DFT results

Formula, Space group, Functional, Result
BaMg₆In₂, P4/mmm, r2SCAN, quadrupole coupling size (In) 136 MHz; highest NQR line (In) 22.7 MHz
LaAlTe₃, Pnma, r²SCAN+rVV10, quadrupole coupling size (Al) 7.47 MHz; highest NQR line (Al) 2.22 MHz
Li₆CrO₅Br, I4̄m2, r²SCAN+U, quadrupole coupling size (Br) 2.98 MHz; highest NQR line (Br) 1.49 MHz
MgSb2O6, P42/mnm, r2SCAN, quadrupole coupling size (Sb) 57.6 MHz; highest NQR line (Sb) 17.1 MHz
BaTaNbS6, P3, r²SCAN+rVV10, quadrupole coupling size (Ta) 1195 MHz; highest NQR line (Ta) 256 MHz; field gradient Vzz (Nb) -4.90 ×10²¹ V/m²; field gradient's asymmetry (Nb) 0.00; quadrupole coupling size (Nb) 37.9 MHz; highest NQR line (Nb) 6.32 MHz
NbPd₆Sb, P4/mmm, r2SCAN, quadrupole coupling size (Sb) 16.6 MHz; highest NQR line (Sb) 4.98 MHz
SD-Li₂PO₂N, -, r2SCAN, quadrupole coupling size (N) 2.85 MHz; highest NQR line (N) 2.55 MHz
CsGaNpBr₆, P312, r²SCAN+U, quadrupole coupling size (Ga) 1.71 MHz; highest NQR line (Ga) 0.853 MHz; field gradient Vzz (Br) 9.90 ×10²¹ V/m²; field gradient's asymmetry (Br) 0.89; quadrupole coupling size (Br) 73.9 MHz; highest NQR line (Br) 41.6 MHz